Q: What does r2SCAN+rVV10 give for 4H-SiC(0001), with one H on each top Si atom, after adsorbing 4.1 H per nm² (0.98 nm² cell) (remark: a rebuilt layer, which a real surface needn't reach; on the hexagonally stacked one of this polytype's two terraces)?
A: The avg. Bader partial charge, added H on 1 C is 0.02 e and the average H–C bond length of added H bonded to 1 C is 1.089 Å.

Task: estimate the r2SCAN+rVV10 result for pseudomorphic Ta on Mo(100) (3 monolayers) (remark: the slab's magnetism may be an artefact).
Answer: WF 4.33 eV, minimum first-layer–substrate Mo distance 2.78 Å, mean Bader charge per first-layer atom 0.35 e, unsigned Hirshfeld spin moment per atom in the outermost layer 0.00 μB and top-layer εd relative to EF 0.78 eV

Q: What does r2SCAN with HSE06 band edges give for Pt on Ga's site in wurtzite GaN [P63mc] (in the growth that favours it most, with chemical potentials relative to the elements of -1.36 eV for Pt and -0.27 eV for Ga) (remark: an unsure finite-size correction; not checked against measurements)?
A: The formation energy (charge +3, Fermi level at VBM) is 4.82 eV and the formation energy (charge -3, Fermi level at VBM) is 16.02 eV.

Q: What does r2SCAN give for an O atom (bonded to 2 In and 2 Zn; 3.84 Å from the defect) at interstitial H (charge -1; as a hydroxyl; nearest metals Zn at 2.4 Å, Zn at 2.5 Å, Ga at 2.5 Å, Zn at 2.9 Å and Zn at 3.1 Å) in amorphous InGaZnO4 (cooled at 270 K/ps) (remark: not checked against measurements; a learned potential made the glass; metals trap two of the electrons, and in HSE06 such forms are almost never as stable as charge +1; without the cell's charged background, about 0.2 eV higher per unit of positive charge; with the core hole its sign may differ)?
A: The ΔEB(O 1s, initial state) with respect to the pristine-film O average is -0.05 eV and the O 1s binding energy shift without final-state effects, relative to the same atom in the absence of the defect is -0.03 eV.